[r²SCAN] Sc2SnO (010) surface [Pnma]: WF = 2.99 eV
[r²SCAN] AlB2-type MgB2 (10-13) surface [P6/mmm]: WF = 4.42 eV
[r2SCAN+rVV10] Ca2LaZn [Cmcm], (010) surface: WF = 3.02 eV
[r²SCAN] LiCu2Si [Fm-3m], (110) surface: WF = 4.14 eV
[r²SCAN] RhZn (211) surface [Pm-3m]: WF = 4.60 eV
[r²SCAN] YCo2Ge2 (001) surface [I4/mmm]: WF = 2.86 eV
[r²SCAN] Pr3Cu4Si4 (121) surface [Immm]: WF = 3.65 eV
[r²SCAN] LiTiGa6 (112) surface [P4/mmm]: WF = 4.15 eV
[r2SCAN+rVV10] Sc5GeSe5 [C2/m], (010) surface: WF = 3.86 eV
[r²SCAN] BaNb5O8 (100) surface [P4/m]: WF = 2.21 eV
[r2SCAN+rVV10] Ba6Sb3O (110) surface [Cmc21]: WF = 2.64 eV
[r²SCAN] Ir3Si (103) surface [I4/mcm]: WF = 5.03 eV
[r²SCAN] MnCoB (103) surface [Fmmm]: WF = 4.66 eV
[PBEsol] AlHf4N3 (10-10) surface [P63/mmc]: WF = 3.23 eV
[r²SCAN] HfIr2Zn (100) surface [Fm-3m]: WF = 4.08 eV
[r²SCAN] SrMg5Al2 (103) surface [Immm]: WF = 3.83 eV
[r²SCAN] Tc2Co (151) surface [Cmcm]: WF = 4.57 eV
[r²SCAN] ThRhCd2 (100) surface [Cmcm]: WF = 3.51 eV
[PBEsol] Sr4CdTl3 (116) surface [I4/mmm]: WF = 3.03 eV
[r2SCAN+rVV10] MgAl (110) surface [P4/mmm]: WF = 3.93 eV
[r2SCAN+rVV10] YZnSn (10-12) surface [P63/mmc]: WF = 4.20 eV
[r²SCAN] FeCo3Al2 [P4/mmm], (103) surface: WF = 4.89 eV
[r²SCAN] Fe7Ni3 [C2/m], (11-2) surface: WF = 4.78 eV
[r²SCAN] ZrPdSb (112) surface [Pnma]: WF = 4.37 eV
[r²SCAN] FeB-type TiB (001) surface: WF = 3.52 eV
[r2SCAN+rVV10] In3SbTe2 (011) surface [Immm]: WF = 4.42 eV
[r²SCAN] ordered In0.5Ga0.5O (0001) surface [R-3m]: WF = 4.01 eV
[r²SCAN] PaZnGa (11-20) surface [P63/mmc]: WF = 3.76 eV
[r²SCAN] YAl2Ge2 (0001) surface [P-3m1]: WF = 4.13 eV
[r²SCAN] ScZr4N4 (31-2) surface [C2/m]: WF = 2.73 eV
[r²SCAN] InHf3N2 [P63/mmc], (10-12) surface: WF = 3.48 eV
[r²SCAN] NbW4 (111) surface [C2/m]: WF = 4.69 eV